First-principles data

According to MACE-MPA-0 (machine-learned potential), Al5PAs4 [I-4, tetragonal] (remark: without LO-TO splitting) has a highest zone-center phonon frequency of 382 cm-1. According to PET-OMat-S (machine-learned potential), Ga4NPSb2 [R3m] has a shear modulus (Hill average) of 11.42 GPa, a Young's modulus (Hill average) of 32.08 GPa, an elastic constant C11 of 61.72 GPa, an elastic constant C12 of 57.10 GPa, an elastic constant C13 of 39.23 GPa and an elastic constant C33 of 119.6 GPa. At the r2SCAN meta-GGA level, GaAl6PAs6 [Cm, monoclinic] shows a hole mass (harmonic mean over directions) of 0.267 m_e. At the r2SCAN meta-GGA level, Sc2TaNbO8 [P2, monoclinic] (remark: doubtful) shows a hole mass (harmonic mean over directions) of 2.532 m_e. At the MACE-MPA-0 (machine-learned potential) level, NaCu2 [Fd-3m, cubic] shows a lowest optical phonon at the zone centre (negative if imaginary) of 113.8 cm⁻¹. At the GW (G₀W₀@PBE) level, KAuSeO6 [P312, trigonal] shows a computed smallest direct gap of 2.880 eV. According to DFT (PBEsol), GaAl3As4 [Amm2] (+2.4% biaxial strain in the (100) plane) has a lowest optical phonon at the zone centre (negative if imaginary) of 65.51 cm⁻¹. At the revPBE level, an atomically thin sheet of platinum diselenide (ε_biax = +1.2% in plane) shows an ionization energy of 5.75 eV. According to PET-OMat-S (machine-learned potential), MgScAgTl [F-43m, cubic] has a shear modulus (Hill average) of 26.47 GPa, a Young's modulus (Hill average) of 69.35 GPa, an elastic constant C11 of 79.06 GPa, an elastic constant C12 of 51.76 GPa, an elastic constant C44 of 41.15 GPa and a Poisson's ratio (Hill average) of 0.310. At the DFT (PBE) level, cubic CaVO3 [Pm-3m] (at 3 GPa) shows a volume of 10.8 Å³/atom. According to PET-MAD-S 1.6 (machine-learned potential), Cd7S2Se5 [Immm, orthorhombic] (Immm-ordered, unlike-pair fraction 43%) has an energy relative to the Immm order with 48% unlike pairs of 1.040 meV/atom. According to DFT (PBEsol), Nowotny–Juza lithium zinc nitride ((110)-plane biaxial strain: +1.6%) has an energy relative to the unstrained cell of 3.784 meV/atom and a mean in-plane stress, positive in tension of 4.087 GPa.